{"compound": "a free-standing (11-20) film of 11 cation layers cut from wurtzite (P63mc) GaN", "system": "bare", "method": "r2SCAN+rVV10", "remark": "not checked against measurements", "in-plane surface stress τ in the direction of the 5.19 Å cell vector (positive in tension) [N/m]": -0.83, "surface stress σ_s perpendicular to the 5.19 Å cell vector (negative if compressive) [N/m]": -0.76, "magnitude of the surface shear stress along the 5.19 Å cell edge [N/m]": 0.01}